DFT results

[N12] MoB₄ (Immm): calculated band gap = 0.00 eV
[DFT-r2SCAN] ZnSnS (P3m1), lattice parameters set to HgSnS values: calculated band gap = 0.00 eV
[B3LYP] C14H12Cl6Si2 (P-1), +0.5% biaxial strain in the (001) plane: calculated band gap = 5.59 eV
[HSE06+D3(BJ)] C4H3BrN2 (P21/c), at 2 GPa: calculated band gap = 4.37 eV